Simulation summary

fluorinated m-HfO₂(001) with 7.6 bridging F/nm², Ru atom (bonded to 10 C) of intact adsorbed Ru(EtCp)2, coverage 0.95 per nm²
functional: PBEsol ΔSCF on r²SCAN+rVV10 geometries
remark: its lab check passed, but had no case like this; one of several forms of this termination; the surface is metastable, as it has a lower form; its calibration, in a metal, may not carry over; less sure for a transition metal in a compound
Ru 3d5/2 binding energy (referenced to the vacuum level of the adsorbate-free surface, calibrated to one measured line): 285.41 eV

β-Si3N4(0001) with 6.0 NH2 and 6.0 NH per nm², reaction N-Ta(NtBu)(NEt2)2* + N2H4 → N-Ta(NtBu)(NEt2)(NHNH2)* + HNEt2 (co-reactant's ligand exchange; following N-H* + Ta(NtBu)(NEt2)3 → N-Ta(NtBu)(NEt2)2* + HNEt2; the grafted Ta is bonded to one NH of the surface), 1.50 nm² cell
functional: rev-vdW-DF2//r²SCAN+rVV10
remark: r2SCAN+rVV10 missed its lab check on barriers; a higher saddle may lie on the way
reaction barrier with respect to the adsorbed initial state: 0.94 eV
ΔE_TS (vs. separated reactants): 0.46 eV
E(TS) − E(adsorbed products): 0.43 eV

C-type Y₂O₃, vacancy-nitrogen pair (V_O–N_O), charge 0, spin 1/2, about C1 symmetry, nucleus: O with 4 Y at 2.22 to 2.35 Å, 2.22 Å from the atom with the most spin
functional: r²SCAN on HSE06 geometries
e²qQ/h for ¹⁷O: 0.87 MHz
net spin within the atom's Voronoi cell: 0.053 electrons

4H-SiC in P63mc, Mn on Si's site, 4H polytype, quasi-cubic (k) Si site, charge -1, 4 unpaired electrons
functional: r2SCAN
remark: rough, as its electronic state depends on the k-points; sensitive to a small gap between the defect's levels
Mn–C stretching force constant for the 4 nearest C neighbors: 7.9 eV/Å²

the reaction AlClF* → AlF* + Cl* on Al/Ru-terminated RuAl(110)
functional: harmonic transition-state theory on r²SCAN+rVV10//rev-vdW-DF2
remark: the same calculation in rev-vdW-DF2 missed its lab check on barriers; the slab's lower magnetic state isn't used
log10 k_fwd (s⁻¹) at 200 °C: 11.1
log10 k_fwd (s⁻¹) at 300 °C: 11.3
log10 k_fwd (s⁻¹) at 400 °C: 11.5
log10 of the reverse rate coefficient in s⁻¹ per surface site at 300 °C, for unit coverages of the reacting species: 10.1

amorphous SiO₂ containing 1.4 free OH per nm², top Si atom (originally bonded to 4 O) carrying 2 OiPr (the surface has 2 H on its O atoms), 1.45 nm² cell
functional: r²SCAN+rVV10
remark: a state may be metastable; another Si also takes a fifth neighbour, which the equation doesn't show; one patch of a glass that a learned potential made; the site is in a strained three-membered ring; the surface is metastable, as it has a lower form
QTAIM charge of the Si atom: 3.34 e
sum of the Bader charges of the ligands: -1.63 e
outward relaxation of the Si atom: 0.97 Å
shortest surface bond of the Si atom: 1.63 Å
N_b(Si–surface), remaining: 1

an O vacancy with added 2 H near the interface of Al2O3 on GaN(0001), 4.8 Å into the amorphous Al2O3 from interface 1, the Ga face, (0001), of GaN against Al2O3
functional: r2SCAN
remark: one site in one model; a metastable level in HSE06; the passivant doesn't stay bonded at the defect; a nearby site is lower; a lower state of another sort isn't counted; the same calculation in HSE06 missed its lab check
+4/+3 trap level above the GaN valence band edge: 1.54 eV

Cu₂O in Pn3̄m, migration of the palladium interstitial, path: the lowest for long-range travel, charge 0
functional: PBEsol
remark: not checked against measurements
E_mig: 0.34 eV

amorphous In-Ga-Zn oxide (In:Ga:Zn = 1:1:2), In atom (bonded to 6 O; 3.91 Å from the defect) at interstitial H (charge -1; as H on metal; nearest metals Zn at 1.6 Å, In at 1.9 Å, Ga at 2.5 Å, Ga at 3.0 Å and Ga at 3.4 Å)
functional: r2SCAN
remark: such values missed their lab check, which had only other elements; a learned potential made the glass; usually not the lowest form at this charge; includes a lasting rearrangement of the glass
¹¹⁵In quadrupole coupling C_Q (eQV_zz/h): 130 MHz
quadrupolar asymmetry: 0.50

amorphous In-Ga oxide (In:Ga = 1:1), In atom (with a share of the trapped electrons; neighbours O at 2.15, 2.17, 2.18 and 2.23 Å; nearest metal In at 2.96 Å; 3.28 Å from the defect) at interstitial H (charge -1; as a hydroxyl; nearest metals Ga at 2.4 Å, In at 2.5 Å, In at 2.6 Å, Ga at 3.1 Å and In at 3.2 Å)
functional: HSE06 ΔSCF on r²SCAN geometries
remark: not checked against measurements; a learned potential made the glass; metals trap two of the electrons, and in HSE06 such forms are almost never as stable as charge +1; includes a lasting rearrangement of the glass; without the cell's charged background, about 0.2 eV higher per unit of positive charge
In 3d BE shift vs. mean In BE of the defect-free film: 0.09 eV

the reaction cyclo[CCCH2CH2CCHCH2CH2]* → cyclo[CCCH2CH2CCCH2CH2]* + H* on Ir(100)
functional: rev-vdW-DF2
remark: not checked against measurements
Δ_rE for separately adsorbed species: -0.57 eV

Si adatom on the terminating Si layer of C11b-phase WSi₂(112), top atoms shifted to the lowest form found in the cut's own cell
functional: RPBE + transition-state theory with r²SCAN vibrations
remark: the same calculation in r2SCAN missed its lab check on pure metals' adatoms; this form of the face wouldn't be stable in equilibrium
log10[D_d (cm²/s)] across [111̄] at T = 300 °C: -6.4

a regular Si-Si bond with added S near the interface of Si4O5N2 on Si(001), 0.1 Å into the amorphous Si4O5N2 from interface 2
functional: HSE06
remark: one site in one model; the passivant doesn't stay bonded at the defect
net spin polarization N↑ − N↓ in charge state 0: 0.00 μ_B
distance from the S atom to its nearest bonded neighbor, Si, in the 0 charge state: 2.135 Å
IAO charge on the sulfur atom (q = 0): -0.44 e

Cr at the Σ13 (431)[-111] symmetric tilt grain boundary in bcc Mo, one solute atom per 1.01 nm²
functional: RPBE
remark: the same calculation in r2SCAN missed its lab check
segregation energy at the most stable site, relative to a substitutional site in bulk Mo (negative = favorable segregation): -0.45 eV

Nb in Im3̄m, H-O interstitial pair, 108-site supercell
functional: r2SCAN
H–O separation in the most stable configuration found: 4.08 Å

Si(111), with one OH on each top Si atom, ordered monolayer of the aminosilane C22H49NSi (O-H* + R-SiMe2(NMe2) → O-SiMe2R* + HNMe2, R = octadecyl)
functional: optB88-vdW on rev-vdW-DF2 geometries
remark: not checked against measurements; a small difference, which magnifies errors
ΔE per added molecule (2.23 → 2.61 molecules/nm², ΔE < 0 favorable): -3.2 eV
ΔE per added molecule (2.61 → 3.13 molecules/nm², ΔE < 0 favorable): -0.7 eV

tetragonal (P42/nmc) ZrO2 with Y on 6.25% of the cation sites and V on 6.25% of the cation sites, stress-free, one quasi-random Zr28Y2V2O64 cell
functional: r2SCAN
remark: not checked against measurements
average high-frequency dielectric constant ε_∞: 5.08

sapphire (Al₂O₃), substitutional rhenium impurity at the aluminum site (Re_Al), charge +1, 3 unpaired electrons
functional: r²SCAN + T-matrix
remark: not checked against measurements; the defect's scattering is probably a little low; a charged defect's resonance can depend on the cell's size; leaves out scattering by the defect's spin or reorientation
first (lowest) phonon-scattering resonance frequency, from phase shifts, whether sharp or broad: 4.3 THz

wurtzite GaN, lithium-germanium pair (Li_Ga–Ge_Ga), charge -1
functional: r2SCAN
avg. Bader charge (2 Ga sites, 4.2 Å from defect center): 1.61 e
avg. Bader charge (2 Ga sites, 4.5 Å from defect center): 1.61 e

V_Si defect near SiO₂-covered Si(001) (model 3), 4.9 Å into the Si from interface 1, at a site bonded to 4 Si
functional: r2SCAN
remark: one site in one model; shallow levels aren't counted; a nearby site is lower; a lower state of another sort isn't counted; a broken-symmetry spin state
stable charge state at the Si VBM: 0.00 e
stable charge state with the Fermi level at the conduction band minimum of Si: -2 e

amorphous ternary oxide containing indium and zinc in a mole ratio of 1 to 5, O atom (of a hydroxyl; neighbours Zn at 2.02 Å (which has 4 O), Zn at 2.04 Å (4 O), Zn at 2.20 Å (5 O); H at 0.972 Å; 0.97 Å from the defect) at interstitial H (charge +1; as a hydroxyl; nearest metals Zn at 2.4 Å, Zn at 2.4 Å, Zn at 2.6 Å, Zn at 2.7 Å and Zn at 2.7 Å), 1 eV broadening, energy scale calibrated to ZnO's measured peak
functional: r²SCAN with a full core hole
remark: such values missed their lab check; a learned potential made the glass
oxygen K-edge XAS onset (0.25 Mb cross-section threshold): 533.68 eV
center of mass of the O K-edge XAS spectrum between 528 and 548 eV: 539.16 eV
photon energy at the only peak of the oxygen K-edge X-ray absorption spectrum: 536.3 eV

clean (100) surface of germanium with p(2×2) ordering of buckled dimers, Hf atom (bonded to 4 I, and to Ge of the surface) of intact adsorbed HfI4, coverage 0.78 per nm²
functional: HSE06 ΔSCF on r²SCAN+rVV10 geometries
remark: not checked against measurements; less sure, as electrons probably drifted into a level that the hole pulls down; less sure for a transition metal in a compound
ΔBE(Hf 4f7/2) vs. gas-phase HfI₄ (reference Hf bonded to 4 I): -1.82 eV

pristine GaAs(110), Ga atom (in C4H10Ga; bonded to 2 C, and to 2 As of the surface) of reacted GaEt3 (split into C4H10Ga (on As) and C2H5 (on Ga)), coverage 0.74 per nm²
functional: PBEsol ΔSCF on r²SCAN+rVV10 geometries
remark: its lab check passed, but had no case like this; other products may be lower
ΔBE(Ga 2p3/2) vs. the substrate peak: -0.03 eV

SiGe (F-43m) with S on 3.12% of the Ge sites (7.3×10²⁰ cm⁻³), ordered alloy, periodic array of neutral dopants, at the undoped r2SCAN lattice, site symmetry -43m, no spin-orbit coupling
functional: TASK on r²SCAN geometries
remark: not checked against measurements; another form is close in energy, and other methods may prefer it; its carriers are neither clearly free nor bound; the conduction band edge is ill-defined
shift with doping of the lowest-lying state of the split conduction band minimum (CBM): -0.322 eV
spectral weight (split conduction band edge, lowest level): 46 %
energy shift on doping of the second-lowest component of the split conduction band minimum: -0.027 eV
spectral weight of the second-lowest level of the split conduction band edge: 14 %
doping-induced shift of the third-lowest CBM sublevel: 0.220 eV
spectral weight of the third-lowest level into which the conduction band edge splits: 38 %

the reaction chd* → cyclo[CH2CHCHCHCHCH]* + H* on Ru(0001) precovered with 3.1 Me-amd per nm², 1.59 nm² cell, Me-amd: N,N'-dimethylacetamidinate, chd: 1,3-cyclohexadiene
functional: harmonic transition-state theory on r²SCAN+rVV10//rev-vdW-DF2
remark: the same calculation in rev-vdW-DF2 missed its lab check on clean surfaces' barriers; may be too fast, as any rise to the separated fragments isn't counted
log10 k_fwd (s⁻¹) at 200 °C: 9.5
log10 k_fwd (s⁻¹) at 300 °C: 9.5
log10 k_fwd (s⁻¹) at 400 °C: 9.6

Ti(CH3NCH2)(N(CH3)2)3 adsorbed on Si/Ti-terminated C54-TiSi2(131) (axes a < b < c)
functional: rev-vdW-DF2
q_Bader(ads): -1.25 e
change in work function due to adsorption of one adsorbate per 1.84 nm²: -0.89 eV
maximum harmonic vibrational wavenumber of the adsorbate: 3074 cm-1

α-BeO, vacancy-fluorine pair (V_Be–F_O), charge -1, atom: Be with 3 O at 1.60 to 1.63 Å and 1 F at 1.68 Å, 1.7 Å from the defect
functional: PBEsol ΔSCF on r²SCAN geometries
remark: such values missed their lab check, which had only other elements
change in beryllium 1s binding energy from its perfect-crystal value: 0.25 eV

In-vacancy defect close to the Al₂O₃-on-In₀.₅Ga₀.₅As(001) interface (In₀.₅Ga₀.₅As termination: As), 8.4 Å into the In0.5Ga0.5As from interface 2, the lower As-terminated (001) face of In0.5Ga0.5As against Al2O3, at a site bonded to 4 As
functional: HISS
remark: one site in one model; a metastable level in HSE06; a broken-symmetry spin state; the same calculation in HSE06 missed its lab check
-1/-2 trap level above the In₀.₅Ga₀.₅As valence band edge: 0.54 eV

gas-phase ligand-exchange reaction MoOF₄ + SiCl₄ → MoOClF₃ + SiCl₃F
functional: ωB97X-D3(BJ)
first reactant's reacting Mo–F bond length: 1.84 Å
Mayer bond order of the reacting Mo-F bond in the first reactant: 0.90
Hirshfeld charge of Mo in the first reactant: 1.13 e
length of the silicon–chlorine bond that reacts in the second reactant: 2.02 Å
Mayer bond order in reactant 2 of the Si–Cl bond involved in the reaction: 1.25
Hirshfeld charge on Si in the second reactant: 0.34 e

the gas-phase protolysis CoCl2 + HCOOH → Co(HCOO)Cl + HCl
functional: ωB97X-D3(BJ)
first reactant's reacting Co–Cl bond length: 2.09 Å
Mayer bond order of the reacting Co-Cl bond in the first reactant: 1.13
Hirshfeld charge of Co in the first reactant: 0.44 e
length of the hydrogen–oxygen bond that reacts in the second reactant: 0.97 Å
Mayer bond order in reactant 2 of the H–O bond involved in the reaction: 0.95

short-circuited TiC(111)/ZnO(0001)/TiC(111) capacitor with a wurtzite film and C-terminated electrodes, 8 cation planes thick, rock-salt TiC strained to fit the film, abrupt single-domain model
functional: LDA on r²SCAN+rVV10 geometries
remark: the same calculation in r2SCAN+rVV10 missed its lab check; the electrode is strained by up to 5.7%; an electrode reconstructed; sensitive to the k-mesh; a band edge is near the Fermi level in r2SCAN+rVV10, so carriers may spill into the film; includes any change in the interface's bonding
n-type Schottky barrier for P away from the electrode relative to P toward it: -0.80 eV

2H-AlN, substitutional palladium impurity at the aluminum site (Pd_Al), charge +1, spin 1, about C3v symmetry, nucleus: Al with 4 N at 1.87 to 1.91 Å, 3.02 Å from the atom with the most spin, mean of 3 alike
functional: DD-PBE0 on HSE06 geometries
remark: the isotropic part lacks core polarization
isotropic hyperfine parameter a for ²⁷Al: -5.00 MHz
²⁷Al dipolar hyperfine coupling b (A_∥ = a_iso + 2b): 0.32 MHz